Calculated properties

Formula	System	Method	Remark	Result
Bi-substituted m-phase ZrO₂ (P21/c) with a Bi cation fraction of 12.5% and a compensating O-vacancy fraction of 3.12%	zero stress, one Zr₂₈Bi₄O₆₂ special quasirandom structure (SQS)	r2SCAN+rVV10	the monoclinic phase is strongly distorted	crystallographic density 6.252 g/cm3; effective phonon frequency of the polar modes 317 cm^-1
wurtzite GaN with B on 20.8% of the cation sites	stress-free, one quasi-random Ga38B10N48 cell	r2SCAN+rVV10	-	crystallographic density 5.896 g/cm3; effective polar optical phonon frequency in the plane normal to c 600 cm^-1; effective polar phonon frequency (∥ c) 525 cm^-1